Q: What does r²SCAN give for substitutional Ru on the Fe site in trigonal FeCoNi4 in P3m1, #156 (11.1% Ru substitution)?
A: The electronic density of states near the Fermi level (within about 0.4 eV) is 1.040 states/eV per atom, the spin polarization P close to the Fermi level is -70.07 %, the total spin moment ms of the cell is 65.72 μ_B and the maximum spin magnetic moment on a single atom is 2.883 μ_B.

Task: estimate the PBEsol result for a (100)-oriented film of TlCu3Se2 (~14 Å thick).
Answer: E_vac − E_CBM 3.90 eV

Q: What does r²SCAN give for cubic Al12Si in Im-3, #204?
A: The length of lattice vector a is 7.546 Å, the mass density is 2.719 g cm⁻³, the average nearest-neighbor distance is 2.727 Å and the shortest nearest-neighbor distance is 2.727 Å.

Task: estimate the r²SCAN result for Ge substituting for C in Sc2C in P-3m1 (11.1% Ge).
Answer: electronic density of states near the Fermi level (within about 0.4 eV) 0.765 states/eV per atom

Task: estimate the HSE06 result for a (110) film of FeP4 (about 9 Å thick, with As for the outermost P).
Answer: calculated band gap Eg 1.55 eV

Q: What does PET-OMAD-S+D3(BJ) (machine-learned potential) give for a two-dimensional structure of trigonal ordered In0.5Ga0.5S0.5Se0.5 in P3m1, #156 (N = 2 layers)?
A: The cleaving energy is 0.50 J/m2.

Q: What does HISS give for the (110) surface of Ti2TaNb8 in C2/m (8.6 Å film)?
A: The electron work function is 3.74 eV.

Q: What does r²SCAN give for a neutral vanadium monovacancy (site 2 of 4) in cubic V15Ru in Pm-3m, #221 (periodic cell with 32 atoms)?
A: The electronic density of states near the Fermi level (within about 0.4 eV) is 1.341 states/eV per atom.

Task: estimate the r²SCAN result for monoclinic Co3GaAlIn2 in C2/m, #12.
Answer: calculated band gap Eg 0.00 eV

Task: estimate the PBEsol result for tetragonal Ga2PBi in I-42d, #122.
Answer: V/N 25.1 Å³/atom

Q: What does r²SCAN give for S substituting for Se (site 1 of 4) in Sc2GeSe4 in R3m (1 in 16) (remark: doubtful: it includes the strain energy of another functional's geometry)?
A: The ΔE_sub is 0.04 eV.

Q: What does v2-sregTM give for the (11-20) surface of LaAuAsH in P3m1 (13.0 Å film) (remark: doubtful: the gap is so narrow that the bands may be crossed or inverted)?
A: The calculated minimum direct band gap is 0.628 eV.

Task: estimate the PBEsol+D3(BJ) result for a (100) slab of tetragonal ordered Mg0.4Zn0.6S0.8Se0.2 in I-4m2, #119 (7.8-Å-thick slab) (remark: doubtful: it includes the strain energy of another functional's geometry).
Answer: surface formation energy 0.83 J/m2

Q: What does HSE06 give for a neutral Ge monovacancy in trigonal La3CrAl3Ge2 in P31m, #157 (periodic cell with 27 atoms)?
A: The electronic density of states near the Fermi level (within about 0.4 eV) is 0.346 states/eV per atom, the spin polarization P close to the Fermi level is -5.08 %, the total spin moment ms of the cell is 10.72 μ_B and the maximum spin magnetic moment on a single atom is 3.721 μ_B.

Task: estimate the PBEsol result for a (100) slab of orthorhombic Co5Cu2 in Immm, #71 (6.2-Å-thick slab).
Answer: net spin moment 1.26 μB/atom

Task: estimate the r²SCANh result for substitutional Ga on the Ge site in monoclinic Na2GeS3 in P21/c, #14 (12.5% Ga substitution).
Answer: calculated largest gap near EF 3.063 eV, calculated occupied-unoccupied gap 0.526 eV, total spin moment ms of the cell 1 μ_B and maximum spin magnetic moment on a single atom 0.452 μ_B